r2SCAN meta-GGA predicts that the (113) monoclinic Ru6TaV3 surface [P21/m] has a work function of 4.83 eV. r2SCAN meta-GGA gives orthorhombic BaO6Ta2 [Pbam] a hole self-trapping energy of 0.47 eV and a self-trapped hole level depth of 1.67 eV. r2SCAN+U gives tetragonal Co2MgO4 [P4122] a magnetic moment per atom of 0.00 Bohr magnetons per atom. r2SCAN meta-GGA gives tetragonal Al3InSb4 [I-42m] a formation energy per atom of -0.26 eV per atom. r2SCAN+rVV10 predicts that tetragonal Ag2La5Sb [I4/mcm] has a mean atomic volume of 30.4 Å³ per atom. r2SCAN+rVV10 predicts that Cu2Ga2Te3Se [C2] has a bulk modulus B_0 of 61 GPa. r2SCAN meta-GGA predicts that hexagonal BaO9Ra2Ru2Sr [P63/mmc] has a largest atom-resolved magnetic moment of 1.42 Bohr magnetons, a volume magnetization μ_0M of 0.00 T and a FM stabilisation energy against the most favourable competing order of -54 meV per magnetic atom. r2SCAN meta-GGA predicts that CsPrRu4SiAs3 [P4mm] (remark: 4f levels left out) has a calculated band gap E_g of 0.00 eV. r2SCAN+rVV10 gives monoclinic BiInS3 [P21/m] a magnetic moment per atom of 0.00 Bohr magnetons per atom. r2SCAN meta-GGA predicts that monoclinic C9Sc4V6 [C2/m] has a mean atomic volume of 10.6 Å³ per atom. r2SCAN+U gives monoclinic As7BaCu4NO32Sr7 [Pm] a mean atomic volume of 15.3 Å³ per atom. r2SCAN meta-GGA predicts that monoclinic GaInTa4Te4 [P2/m] has a magnetic moment per atom of 0.00 Bohr magnetons per atom. r2SCAN meta-GGA predicts that orthorhombic AuNa3O2 [Ibam] has a magnetic moment per atom of 0.00 Bohr magnetons per atom. an optimally tuned hybrid with spin-orbit coupling predicts that monoclinic H2ISc [P21/c] has a calculated band gap E_g of 3.66 eV. r2SCAN meta-GGA predicts that the (501) surface of LaNi2As2 [Imm2] (no spin) has a surface formation energy of 1.05 J m-2. r2SCAN+rVV10 gives the (111) tetragonal Cu2PtZn surface [P4/mmm] a surface formation energy of 1.83 J m-2. r2SCAN+rVV10 gives KSc27As24Te6 [P31m] a mean atomic volume of 22.9 Å³ per atom. r2SCAN meta-GGA gives the (-111) triclinic In15O48Pb2Y15 surface [P1] (remark: may be polar) a surface formation energy of 1.28 J m-2. PBE0 predicts that tetragonal Ge2O10PtSi2Sr [P-421c] has a calculated band gap E_g of 4.76 eV. HSE06 hybrid DFT gives orthorhombic AsGa4PS3 [Pca21] a calculated band gap E_g of 2.91 eV. DFT (PBEsol) gives Cu at infinite dilution in rhombohedral CNTi2 [R-3m] an enthalpy of dissolution per Cu atom of 2.87 eV, an enthalpy of solution of Cu at saturation of 2.87 eV, a change in supercell volume due to one Cu atom of 9.6 Å^3 and a change in heat of solution ΔH_sol on going from the elemental reference to saturation of 0.00 eV. r2SCAN meta-GGA gives rhombohedral Ba3O9Rh2 [R-3c] a density of 6.31 g/cm3, a formation energy ΔE_cp relative to the most competing phases of -16 meV atom⁻¹ and a cohesive energy E_c of 4.84 eV per atom. r2SCAN meta-GGA gives rhombohedral B6O12W [R-3] a density of 2.73 g/cm3, a formation energy ΔE_cp relative to the most competing phases of 73 meV atom⁻¹ and a cohesive energy E_c of 6.59 eV per atom. DFT (PBEsol) predicts that trigonal BiC12Ti13 [P3m1] has a calculated band gap E_g of 0.00 eV. the study of a defect (r2SCAN+rVV10, against HSE06's band edges, with one trapped carrier's self-interaction removed) predicts that a Na dopant on a Cd site in tetragonal BeCd2S4Zn [I-4] has a defect formation energy at mid-gap under the most favorable growth conditions of 0.25 eV. r2SCAN+rVV10 gives monoclinic As2Ba4GaKTe3 [P21/c] a density of 4.64 g/cm3, a formation energy ΔE_cp relative to the most competing phases of 59 meV atom⁻¹ and a cohesive energy E_c of 3.92 eV per atom. r2SCAN meta-GGA predicts that Ni6Ge3Sb [Amm2] has a formation energy per atom of -0.26 eV per atom. a learned potential (on structures that it relaxed and DFT didn't) gives CdTiO3 [Pnma] (ion: O, by: vacancy, directions: 1) (remark: here with no correction for the supercell's size) an activation energy for oxygen migration by the vacancy mechanism along the most favourable path, from a machine-learned interatomic potential of 0.50 eV. r2SCAN+rVV10 predicts that trigonal Al6AsP5 [P31m] has a modulus of rigidity of 48 GPa and an elastic modulus (E) of 123 GPa. r2SCAN meta-GGA gives the (111) Cr3Si-type NiV3 surface a surface formation energy of 2.83 J m-2. r2SCAN+rVV10 gives the (11-21) hexagonal Ge2Nb surface [P6222] a surface formation energy of 1.76 J m-2. r2SCAN+rVV10 predicts that Zr2Ge2SiTe [Cmcm] has a modulus of rigidity of 54 GPa and an elastic modulus (E) of 128 GPa.